First-principles data

amorphous Al2O3 with 7.2 OH per nm², H2 adsorbed on a full inhibitor layer of (dimethylamino)dimethyl(octyl)silane (bound by SiMe2(nOct)(NMe2) + H* → SiC10H23* + C2H7N; 2.7 per nm²), 1.11 nm² cell by r2SCAN+rVV10 (remark: includes a surface proton's move; one patch of a glass that a learned potential made; the slab has a lower form) -> closest H···Al contact, H of the molecule to Al of the surface 2.90 Å, net Bader charge of the adsorbed molecule -0.01 e